{"compound": "amorphous 3:2:1 indium-gallium-zinc oxide", "system": "In atom (bonded to 6 O; 2.76 Å from the defect) at interstitial H (charge -1; as a hydroxyl; nearest metals Ga at 2.4 Å, In at 2.8 Å, Zn at 2.9 Å, Zn at 3.0 Å and Ga at 3.6 Å)", "method": "r2SCAN", "remark": "not checked against measurements; a learned potential made the glass; it may ionize in a larger cell; metals trap two of the electrons, and in HSE06 such forms are almost never as stable as charge +1; includes a lasting rearrangement of the glass; without the cell's charged background, about 0.2 eV higher per unit of positive charge; with the core hole its sign may differ", "initial-state chemical shift of the In 1s binding energy from its mean in the defect-free film [eV]": 0.08, "initial-state In 1s core-level binding energy shift relative to the same atom in the defect-free structure [eV]": 0.27}
{"compound": "amorphous In-Zn oxide (In:Zn = 5:1)", "system": "In atom (bonded to 5 O; to 6 O without the defect; 2.53 Å from the defect) at an O vacancy holding one H (charge +1; as H on metal; the missing O was bonded to 4 In; nearest metals In at 2.0 Å, In at 2.4 Å, In at 2.5 Å, In at 2.7 Å and Zn at 3.1 Å)", "method": "r2SCAN", "remark": "not checked against measurements; a learned potential made the glass; without the cell's charged background, about 0.2 eV higher per unit of positive charge; with the core hole its sign may differ", "initial-state chemical shift of the In 1s binding energy from its mean in the defect-free film [eV]": 0.39, "initial-state In 1s core-level binding energy shift relative to the same atom in the defect-free structure [eV]": 0.38}
{"compound": "amorphous 2:1:1 indium-gallium-zinc oxide", "system": "In atom (bonded to 6 O; 3.64 Å from the defect) at an O vacancy holding one H (charge -1; as H on metal; the missing O was bonded to 1 Ga and 2 Zn; nearest metals Zn at 1.6 Å, Ga at 1.6 Å, Zn at 2.6 Å, Zn at 2.7 Å and Zn at 3.4 Å)", "method": "r2SCAN", "remark": "not checked against measurements; a learned potential made the glass; it may ionize in a larger cell; metals trap two of the electrons, and in HSE06 such forms are almost never as stable as charge +1; without the cell's charged background, about 0.2 eV higher per unit of positive charge; with the core hole its sign may differ", "initial-state chemical shift of the In 1s binding energy from its mean in the defect-free film [eV]": -0.02, "initial-state In 1s core-level binding energy shift relative to the same atom in the defect-free structure [eV]": -0.11}